First-principles data

(001) V<sub>4</sub>Al<sub>5</sub> surface (I4/mmm), thickness t = 5.3 Å by HSE06 -> density of states within about 0.2 eV of the Fermi energy 0.717 states/eV per atom
HfCu2 (I4/mmm) by GGA-PBEsol -> density of states within about 0.2 eV of the Fermi energy 0.486 states/eV per atom, average electron speed at the Fermi level 2.857 10⁵ m/s
(010) Ni<sub>2</sub>AlP surface (P2<sub>1</sub>/c), thickness t = 8.2 Å by GGA-PBEsol -> density of states within about 0.2 eV of the Fermi energy 0.545 states/eV per atom
(001) MnSbTe surface (P2<sub>1</sub>/c), thickness t = 5.9 Å by PBEsol+SOC -> density of states within about 0.2 eV of the Fermi energy 0.536 states/eV per atom, largest local magnetic moment (spin contribution) 2.901 μ_B, highest atom-resolved orbital moment m<sub>L</sub> in absolute value 0.050 μ_B
Y3Ni2CuAl3, (10-10) film, about 12 Å thick (on the ordered crystal's own axes), with La for the outermost Y by GGA-PBEsol -> density of states within about 0.2 eV of the Fermi energy 0.777 states/eV per atom
(010) ordered W<sub>0.2</sub>Mo<sub>0.8</sub>Ge<sub>2</sub> surface (Fmmm), thickness t = 8.2 Å by GGA-PBEsol -> density of states within about 0.2 eV of the Fermi energy 0.696 states/eV per atom
TiVSn<sub>2</sub>S<sub>8</sub> (P2/m), 2D slab, 1L nanosheet by r2SCAN+D3(BJ) -> density of states within about 0.2 eV of the Fermi energy 0.135 states/eV per atom, spin polarization around the Fermi energy 90.40 %, largest local magnetic moment (spin contribution) 1.025 μ_B
YMn4Si2 (No. 65), (110) face, 14.7 Å thin film by HISS -> density of states within about 0.2 eV of the Fermi energy 0.315 states/eV per atom
(110) Mg<sub>2</sub>PdAu<sub>8</sub> surface (C2/m), thickness t = 3.9 Å by r²SCAN (remark: doubtful: the cells may differ in a second way, such as a distortion that only some of them made, so their differences needn't come from the stated change) -> density of states within about 0.2 eV of the Fermi energy 0.320 states/eV per atom
Sc<sub>2</sub>Pd<sub>2</sub>Ag (P4/mbm) by GGA-PBEsol (remark: doubtful) -> density of states within about 0.2 eV of the Fermi energy 0.850 states/eV per atom
(110) SrAu<sub>2</sub>Ge<sub>2</sub> surface (P4/nmm), thickness t = 8.9 Å by HSE12s -> density of states within about 0.2 eV of the Fermi energy 0.386 states/eV per atom
(100) Ba<sub>2</sub>Cu<sub>3</sub>O<sub>5</sub> surface (Cmmm), thickness t = 4.0 Å by HSE06 -> density of states within about 0.2 eV of the Fermi energy 0.373 states/eV per atom
(100) Zr<sub>4</sub>IrGa surface (I422), thickness t = 13.2 Å by optB88-vdW -> density of states within about 0.2 eV of the Fermi energy 1.089 states/eV per atom
Yb2Si2O7, (110) film, about 11 Å thick by GGA-PBEsol (remark: 4f levels left out) -> density of states within about 0.2 eV of the Fermi energy 3.378 states/eV per atom
Fe<sub>2</sub>Co<sub>2</sub>Ge, film with its surfaces parallel to the (0001) planes, thickness ≈ 12 Å, indices referred to the ordered cell, Mn substituted for the outermost Fe by GGA-PBEsol -> density of states within about 0.2 eV of the Fermi energy 0.702 states/eV per atom, spin polarization around the Fermi energy -12.35 %, largest local magnetic moment (spin contribution) 3.543 μ_B
PdNi2B (Cmcm) by r²SCAN -> density of states within about 0.2 eV of the Fermi energy 0.595 states/eV per atom